crystal	space group	system	theory	calculated direct gap Eg,dir [eV]	observed
rhombohedral MgPbSSe	R3m	-	PBE	1.151	-
sphalerite-type CdSe	-	+0.75% [001]/[110] shear strain	PBEsol	0.458	unstrained CdSe (zincblende, F-43m): band gap 1.7 eV (300 K)
CdI2	-	sheet, +2% biaxial strain in its plane	PBEsol	2.666	-
SnGe3HfSiN8	Pm	+1.5% uniaxial strain along [100], other dimensions held	PBE0@PBE	3.384	-
trigonal Na3Cl2I	P-3m1	-	GW (G0W0@LDA)	5.006	-
rhombohedral MoSTe	R3m	-	HSE06@PBE	2.026	-
trigonal ZrGeSi2O8	P3m1	-	PBE0@PBE	6.699	-
zinc-blende CdS	F-43m	-	HSE06@PBE	2.024	band gap 2.4 eV (sphalerite)